At the r2SCAN+rVV10 level, Ir_Pt (site 5 of 6) in Pt6Pd4Si5 (C2, no. 5) (1 of 12 replaced) (remark: doubtful: it includes the strain energy of another functional's geometry) shows a substitutional energy of -0.07 eV.
According to DFT (r2SCAN), W_Ta (6-fold site) in ZrTa2 (P6_3/mmc, no. 194) (1 of 24 replaced) has a substitutional energy of -0.35 eV.
According to r2SCAN+D3(BJ)-ATM, S_Se (site 2 of 3) in SrPSe3 (P2_1/c, no. 14) (1 of 24 replaced) has a substitutional energy of -0.37 eV.
At the MS0 level, Si_Zn in ZnWO4 (P2/c, no. 13) (1 of 4 replaced) (remark: doubtful: it includes the strain energy of another functional's geometry) shows a substitutional energy of 0.48 eV.